RuPdGe2 (space group P21), (100) surface, t_film = 14.5 Å / r²SCAN / DOS within ~0.2 eV of E_F: 0.258 states/eV per atom
ordered In0.2Al0.8Sb (space group R3m) / PBEsol (remark: doubtful) / CBM effective mass: 0.16 m0
ordered Al0.25In0.75As0.25Sb0.75 (space group R3m) / PBEsol / cell volume per atom: 31 A^3/atom
MoReS4 (space group Cm) / PBE+D3(BJ) / ΔH_f: -0.7 eV/atom